{"formula": "Ta₂Lu₂O₇", "sg": "Fd-3m", "case": "electron carriers", "xc": "HSE06 + SOC", "absolute Seebeck coefficient S(T = 900 K) at doping level N = 1e+18 cm⁻³ [μV K⁻¹]": 36, "absolute Seebeck coefficient S(T = 900 K) at doping level N = 1e+19 cm⁻³ [μV K⁻¹]": 34, "absolute Seebeck coefficient S(T = 900 K) at doping level N = 1e+20 cm⁻³ [μV K⁻¹]": 16, "absolute Seebeck coefficient S(T = 900 K) at doping level N = 1e+21 cm⁻³ [μV K⁻¹]": -92}
{"formula": "MgIn2Te2Se2", "sg": "C2", "case": "holes", "xc": "r²SCAN + SOC", "absolute Seebeck coefficient S(T = 600 K) at doping level N = 1e+18 cm⁻³ [μV K⁻¹]": 591, "absolute Seebeck coefficient S(T = 600 K) at doping level N = 1e+19 cm⁻³ [μV K⁻¹]": 396, "absolute Seebeck coefficient S(T = 600 K) at doping level N = 1e+20 cm⁻³ [μV K⁻¹]": 222, "absolute Seebeck coefficient S(T = 600 K) at doping level N = 1e+21 cm⁻³ [μV K⁻¹]": 101}
{"formula": "Mg2FeAsO6", "sg": "R3", "xc": "r²SCAN+U", "average frequency weighted by the Mg partial VDOS [cm⁻¹]": 342, "average frequency weighted by the Fe partial VDOS [cm⁻¹]": 249, "average frequency weighted by the As partial VDOS [cm⁻¹]": 306, "average frequency weighted by the O partial VDOS [cm⁻¹]": 475}
{"formula": "double perovskite OsZnBa₂O₆", "xc": "r2SCAN", "magnetic moment [μ_B/atom]": 0.20}